First-principles data

At the r²SCAN+U level, trigonal francium gadolinium molybdenum oxide (FrGdMo2O8) (P-3m1) shows an atomic volume of 22 Å^3/atom. According to r²SCAN, NaCe3GeS7 (P63) has an atomic volume of 23 Å^3/atom. At the r²SCAN level, rhombohedral intermetallic LaPd4CuZn2 (R-3m) shows an atomic volume of 17 Å^3/atom. According to r²SCAN, monoclinic hafnium titanium iron arsenide (HfTi2Fe4As4) (Pm) has an atomic volume of 16 Å^3/atom.